Simulation summary

* Nb2AsP in Imm2, (100) surface, 8.4 Å film: DFT-PBE density of states within about 0.2 eV of the Fermi level 0.695 states/eV per atom
* NiAs-type chromium monoantimonide in P6_3/mmc, no. 194, (10-10) facet, slab thickness = 10.3 Å: WC density of states within about 0.2 eV of the Fermi level 0.451 states/eV per atom, spin polarisation near the Fermi level 43.40 %, largest spin moment on one atom 3.359 μB
* NaFeAs, (100) film, about 14 Å thick (on the ordered crystal's own axes), with Pb for the outermost As: DFT-PBE (remark: doubtful: the cells may be in different spin or electronic states, so their differences needn't come from the stated change) density of states within about 0.2 eV of the Fermi level 0.714 states/eV per atom, spin polarisation near the Fermi level 0.69 %, largest spin moment on one atom 2.318 μB
* HfTiGeSi3 in C2, (100) surface, 8.6 Å film: RPBE (remark: doubtful) density of states within about 0.2 eV of the Fermi level 0.441 states/eV per atom